According to r2SCAN + harmonic transition-state theory, O vacancy in the vicinity of the a-InGaZnO₄/a-SiO₂ interface (model no. 2) (5.4 Å into the amorphous SiO2 from interface 1, total charge 0, reaction: Si-Si + H2O → Si-OH + H-Si) (remark: one path at one site in one model; may include a change elsewhere in the stack; only H's modes are counted; no tunnelling; not checked against measurements) has a kinetic isotope effect on the forward rate, hydrogen over deuterium (at 125 °C) of 4.4, a kinetic isotope effect on the forward rate, hydrogen over deuterium (at 400 °C) of 2.6, a kinetic isotope effect on the reverse rate, hydrogen over deuterium (at 125 °C) of 2.5 and a kinetic isotope effect on the reverse rate, hydrogen over deuterium (at 400 °C) of 1.9.

According to r2SCAN + harmonic transition-state theory, an O vacancy near the interface of amorphous Al2O3 on amorphous In3GaZn2O8 (0.6 Å into the amorphous In3GaZn2O8 from interface 2, total charge +2, reaction: H in the O vacancy + H on a nearby anion → the vacancy + H2) (remark: one path at one site in one model; a doubtful saddle; no saddle lies above both ends; the reactants have a lower arrangement; only H's modes are counted; no tunnelling; not checked against measurements) has a kinetic isotope effect on the forward rate, hydrogen over deuterium (at 125 °C) of 1.6 and a kinetic isotope effect on the forward rate, hydrogen over deuterium (at 400 °C) of 1.2.

According to r2SCAN + harmonic transition-state theory, an O vacancy near the interface of GeO2 on Ge(001) (2.1 Å into the amorphous GeO2 from interface 1, total charge 0, reaction: Ge-Ge + H2 → Ge-H + H-Ge) (remark: one path at one site in one model; may include a change elsewhere in the stack; only H's modes are counted; no tunnelling; not checked against measurements) has a kinetic isotope effect on the forward rate, hydrogen over deuterium (at 125 °C) of 2.4, a kinetic isotope effect on the forward rate, hydrogen over deuterium (at 400 °C) of 2.2, a kinetic isotope effect on the reverse rate, hydrogen over deuterium (at 125 °C) of 2.6 and a kinetic isotope effect on the reverse rate, hydrogen over deuterium (at 400 °C) of 1.9.

At the r2SCAN + harmonic transition-state theory level, an O vacancy near the a-Al₂O₃/c-In₂O₃(001) (bixbyite) interface (1.9 Å into the amorphous Al2O3 from interface 2, total charge +1, reaction: H in the O vacancy → the vacancy + H on a nearby anion) (remark: one path at one site in one model; only H's modes are counted; no tunnelling; not checked against measurements) shows a kinetic isotope effect on the forward rate, hydrogen over deuterium (at 125 °C) of 2.3 and a kinetic isotope effect on the forward rate, hydrogen over deuterium (at 400 °C) of 1.8.

At the r2SCAN + harmonic transition-state theory level, an O vacancy near the interface of amorphous HfO2 on amorphous InGa3Zn2O8 (5.8 Å into the amorphous HfO2 from interface 1, total charge +2, reaction: H in the O vacancy + H on a nearby anion → the vacancy + H2) (remark: one path at one site in one model; only H's modes are counted; no tunnelling; not checked against measurements) shows a kinetic isotope effect on the forward rate, hydrogen over deuterium (at 125 °C) of 3.3, a kinetic isotope effect on the forward rate, hydrogen over deuterium (at 400 °C) of 2.2, a kinetic isotope effect on the reverse rate, hydrogen over deuterium (at 125 °C) of 2.7 and a kinetic isotope effect on the reverse rate, hydrogen over deuterium (at 400 °C) of 2.2.

At the r2SCAN + harmonic transition-state theory level, O-vacancy defect near the interface of an amorphous HfO₂ film on amorphous In₂O₃ (5.4 Å into the amorphous HfO2 from interface 1, total charge +1, reaction: H in the O vacancy → the vacancy + H on a nearby anion) (remark: one path at one site in one model; only H's modes are counted; no tunnelling; not checked against measurements) shows a kinetic isotope effect on the forward rate, hydrogen over deuterium (at 125 °C) of 1.5 and a kinetic isotope effect on the forward rate, hydrogen over deuterium (at 400 °C) of 1.4.

At the r2SCAN + harmonic transition-state theory level, O-vacancy defect near the interface of an amorphous Al₂O₃ film on amorphous InGaZn₄O₇ (0.4 Å into the amorphous Al2O3 from interface 2, total charge +2, reaction: H in the O vacancy + H on a nearby anion → the vacancy + H2) (remark: one path at one site in one model; an end point may not be fully relaxed; more than one step, with one saddle converged; only H's modes are counted; no tunnelling; not checked against measurements) shows a kinetic isotope effect on the forward rate, hydrogen over deuterium (at 125 °C) of 2.5, a kinetic isotope effect on the forward rate, hydrogen over deuterium (at 400 °C) of 1.8, a kinetic isotope effect on the reverse rate, hydrogen over deuterium (at 125 °C) of 1.8 and a kinetic isotope effect on the reverse rate, hydrogen over deuterium (at 400 °C) of 1.7.